When PdNi3 (P4/mmm) (-1.2% strain applied along the [110] axis) is calculated with AM05, the density of states within about 0.2 eV of the Fermi level is 1.813 states/eV per atom, the spin polarisation near the Fermi level is -78.45 % and the largest spin moment on one atom is 0.707 μB.
When Cs2AuAlI6 (P4/mmm) is calculated with PBE, the density of states within about 0.2 eV of the Fermi level is 0.105 states/eV per atom.
We ran PBE on Ti2W5 (Fmmm) (+1% uniaxial strain along [100]) and found that its density of states within about 0.2 eV of the Fermi level is 0.845 states/eV per atom.
We ran r²SCAN on HfMoN2 (P4/mmm) and found that its density of states within about 0.2 eV of the Fermi level is 0.617 states/eV per atom and its mean Fermi velocity is 4.821 10⁵ m/s.
We ran TPSS on Ni3Ag3GaBi (Pmm2) and found that its density of states within about 0.2 eV of the Fermi level is 0.538 states/eV per atom.
In the lab, MnNi3 (Pm-3m) shows an ordered moment of 3.2 μB (for Mn, ordered alloy). When L12 MnNi3 (Pm-3m) is calculated with PBEsol, the density of states within about 0.2 eV of the Fermi level is 1.078 states/eV per atom, the mean Fermi velocity is 2.505 10⁵ m/s, the spin polarisation near the Fermi level is 9.89 % and the largest spin moment on one atom is 3.002 μB.
We ran PBE on RuIr (P-6m2) and found that its density of states within about 0.2 eV of the Fermi level is 0.913 states/eV per atom, its mean Fermi velocity is 5.314 10⁵ m/s, its Drude plasma energy (mean over directions) is 8.185 eV, its Drude plasma energy (in the basal plane) is 8.229 eV, its Drude plasma energy (along c) is 8.098 eV and its resistivity times mean free path, ρλ (mean over directions) is 4.955 10⁻¹⁶ Ω m².
We ran optB86b-vdW on TaNiAl2 (I-4m2) and found that its density of states within about 0.2 eV of the Fermi level is 0.777 states/eV per atom and its mean Fermi velocity is 3.227 10⁵ m/s.